| Formula | System | Theory | Bader charge on Ru in the ground state [e] | Bader charge of Ru with the core hole (hole charge included) [e] |
|---|---|---|---|---|
| Ru(0001) with a quarter monolayer of atomic oxygen adsorbed at hcp hollows in a (2×2) arrangement | surface Ru atom (bonded to O and 9 Ru, and to N of the adsorbate; 0.9 Å below the adsorbate-free surface's top heavy atom; one of 2 alike) beside intact adsorbed Ti(NMe2)4, surface coverage 0.99 nm⁻² | r2SCAN on r2SCAN+rVV10 geometries | 0.30 | 0.00 |